Simulation summary

compound & space group & system & theory & remark & formation energy [eV] \\
\hline
Ag6TaNbS8 & P-4m2 & neutral S vacancy (next to 3 Ag and 1 Nb), 32-atom cell, from the pure elements & r2SCAN+D3(BJ)-ATM & doubtful: it includes the strain energy of another functional's geometry & 2.78 \\